ScTiMn4 (F-43m), neutral Ti(Sc), relative to the pure elements, supercell of 24 atoms
functional: MACE-MPA-0 (machine-learned potential)
formation energy: -0.5 eV

In3GaTeSe3 (Pmn2_1), neutral Se(Ga), supercell size: 32 atoms
functional: r2SCAN+D3(BJ)
net spin moment of the cell: 1 μB
largest spin moment on one atom: 0.418 μB

TaReSi (P-62m), (10-10) surface plane, slab thickness = 17.8 Å
functional: r2SCAN
mean distance to the nearest neighbour: 2.512 Å
distance between the film's outermost nuclei: 16.21 Å
shortest distance between two atoms: 2.344 Å

InSbTe2 (P21/m), sheet, 2 layers
functional: BEEF-vdW
cleavage energy: 0.3 J/m2

Cs2TeCl4Br2 (I4/mmm)
functional: GW (G0W0@r2SCAN)
computed band gap: 4.1 eV

CaTiF6 (Fm-3m), (110) surface, 11.6 Å film
functional: HSE06
ionization energy: 10.3 eV

BeCu2SiTe4 (I-42m), Mn(Cu), 1/8 substitution
functional: r2SCAN
lattice constant a: 5.856 Å
lattice constant c: 11.95 Å
mean distance from the doped site to its 4 nearest neighbours: 2.667 Å
change in volume per atom: 1.956 %

YPd2Zn4 (P4_2/mnm), (100) surface plane, slab thickness = 11.0 Å
functional: PBEsol
surface energy: 1.6 J/m2

NaBaSrO6I (F-43m)
functional: PBEsol
mean electron effective mass: 0.47 m_e

SrScP, film with its surfaces parallel to the (100) planes, around 10 Å in thickness, indices relative to the ordered structure's axes, outermost Sc exchanged for Sn
functional: HSE06
work function: 3.2 eV

MgYPdAg (F-43m), (110) surface, 7.2 Å film
functional: HSE06
remark: doubtful
density of states within about 0.2 eV of the Fermi level: 0.527 states/eV per atom

Pb4Sn3S5Se2 (Cm), In(Sn) (site 1 of 3), 1/9 substitution
functional: HSE06
remark: doubtful: it includes the strain energy of another functional's geometry
substitution energy: 0.0 eV

Zr3Pt4Si4 (C2/m), Al(Si) (next to 6 Pt and 3 Zr), 1/12 substitution
functional: SOGGA
remark: doubtful: it includes the strain energy of another functional's geometry
substitution energy: 0.1 eV

HgZn3Te4 (Pmm2)
functional: HSE06
hole mass (harmonic mean over directions): 0.224 m_e

Th2Al2C3 (Pnnm), Zr(Th), 1/8 substitution
functional: PBEsol
density of states within about 0.4 eV of the Fermi level: 0.173 states/eV per atom

Li2CdSiS4 (I-4)
functional: HSE06
formation energy: -1.1 eV/atom

Ba3RuFe2O9 (P-3m1), neutral V(O) (next to 1 Fe and 1 Ru), supercell size: 30 atoms
functional: r2SCAN
density of states within about 0.4 eV of the Fermi level: 0.201 states/eV per atom
spin polarisation near the Fermi level: -3.06 %
net spin moment of the cell: 25.08 μB
largest spin moment on one atom: 3.909 μB

Nb2MoCN2 (P3m1), neutral V(Mo), supercell size: 24 atoms
functional: HSE06
density of states within about 0.4 eV of the Fermi level: 0.286 states/eV per atom

MgNbRuAl (F-43m), neutral Ru(Al), supercell size: 32 atoms
functional: r2SCAN
net spin moment of the cell: 4.973 μB
largest spin moment on one atom: 2.016 μB

Pt3RhAl4 (Im-3m)
functional: MACE-MPA-0 (machine-learned potential)
highest zone-centre vibration of the computed cell: 271.1 cm⁻¹

Ti5NbRu6 (Immm), (001) surface, 19.5 Å film
functional: HSE06
remark: doubtful: it includes the strain energy of another functional's geometry
surface energy: 2.8 J/m2

L12 UTl3, Hf(U), 1/8 substitution
functional: MVS
density of states within about 0.4 eV of the Fermi level: 0.455 states/eV per atom
spin polarisation near the Fermi level: 2.89 %
net spin moment of the cell: 2.599 μB
largest spin moment on one atom: 2.833 μB

Ga2BN2P (Imm2), (100) surface plane, slab thickness = 6.4 Å
functional: HISS
ionization energy: 6.3 eV

Hf3Si2 (P4/mbm), Bi(Si), 1/12 substitution
functional: MACE-MPA-0 (machine-learned potential)
substitution energy: 2.5 eV